| Crystal | Symmetry | System | Method | Remark | Result |
|---|---|---|---|---|---|
| InGaS2 | P-6m2, No. 187 | neutral point defect V_S (next to 3 In), 32-atom supercell, elemental reference states | DFT (LDA) | doubtful: it includes the strain energy of another functional's geometry | formation energy E_f 2.3 eV |
| Rh2Ni3Al10 | P4/mmm, No. 123 | neutral point defect Ni_Rh, 30-atom supercell, elemental reference states | DFT (PBEsol) | - | formation energy E_f 0.9 eV |
| ThPt2Si2 | Immm, No. 71 | neutral point defect Si_Pt, biaxially strained by -1.2% in the (100) plane, cell of 25 atoms | DFT (PBEsol) | - | average displacement of first-nearest-neighbor atoms away from the defect site 0.074 angstrom; maximum host-atom displacement 0.111 angstrom |
| Al5GaP3As3 | P31m, No. 157 | - | GFN1-xTB (tight binding) | - | Hill shear modulus 33.44 GPa; E_Hill 86.18 GPa; highest Gamma-point phonon wavenumber of the calculated cell 392.9 cm⁻¹; excess enthalpy over a mechanical mixture of P3m1 Ga2PAs and P3m1 Al2PAs -21.80 meV atom⁻¹; Voigt-Reuss-Hill Poisson ratio ν_VRH 0.288; HV (empirical estimate) 5.050 GPa |
| CdHgSTe | R3m, No. 160 | neutral point defect Cd_i, 28 atoms per supercell | revTPSS | - | calculated largest eigenvalue gap in the neighborhood of the Fermi level 0.386 eV; calculated highest occupied to lowest unoccupied eigenvalue gap 0.386 eV |
| Ti2SiGe | P2/m, No. 10 | (110) facet, 4.5 Å slab | DFT (r2SCAN) | - | workfunction 4.6 eV |
| In2Al3P5 | Imm2 | - | MACE-MPA-0 (machine-learned potential) | - | average volume per atom 23 A^3/atom |
| Pd2GeSi | Pmn21, No. 31 | - | SevenNet-l3i5 (machine-learned potential) | - | average volume per atom 16 A^3/atom |